[r²SCAN+D3(BJ)] rhombohedral ScZrPSe [R3m], V(Se)^0 defect, 52-atom supercell, referenced to the pure elements: E_f = 4.5 eV
[SevenNet-0 (machine-learned potential)] rhombohedral RhPd4 [R-3m], N(i)^0 defect, Pd-rich case, periodic cell with 35 atoms: E_f = 0.8 eV
[r²SCAN+rVV10] cubic K2LaO6I [Fm-3m], I(i)^0 defect, 40-atom supercell, referenced to the pure elements (remark: doubtful: it includes the strain energy of another functional's geometry): E_f = 6.2 eV
[PBEsol] tetragonal Ba4SrCa3 [P4/mmm], Sr(Ba)^0 defect, 32-atom supercell, referenced to the pure elements: E_f = 0.0 eV
[HSE06] monoclinic Ge2Si13C [Cm], V(Si)^0 defect (site 10 of 13), 32-atom supercell, referenced to the pure elements (remark: doubtful: it includes the strain energy of another functional's geometry): E_f = 3.3 eV
[PBEsol] orthorhombic TiMo5IrAg [Pmm2], V(Mo)^0 defect (site 1 of 3), 32-atom supercell, referenced to the pure elements: E_f = 2.1 eV
[PET-MAD-S 1.6 (machine-learned potential)] hexagonal Ba4SrIn6 [P-6m2], V(In)^0 defect (5-fold site), 33-atom supercell, referenced to the pure elements: E_f = 1.4 eV
[LDA] Bi2Se3 [R-3c], neutral O interstitial, 30-atom cell, Se-rich (remark: doubtful: it includes the strain energy of another functional's geometry): E_f = -0.7 eV
[PBEsol] rhombohedral MgTi2Pd4Zn [R-3m], V(Mg)^0 defect, 32-atom supercell, referenced to the pure elements: E_f = 2.1 eV
[r2SCAN] rhombohedral NaBe4As3 [R-3m], V(As)^0 defect (4-fold site), 32-atom supercell, referenced to the pure elements: E_f = 3.4 eV
[vdW-DF2] tetragonal Hg2SiTe4 [I-42m], V(Hg)^0 defect, 35-atom supercell, referenced to the pure elements (remark: doubtful: it includes the strain energy of another functional's geometry): E_f = 0.1 eV
[r²SCAN+D3(BJ)] cubic RhAuCuZn [F-43m], V(Rh)^0 defect, 32-atom supercell, referenced to the pure elements: E_f = 1.0 eV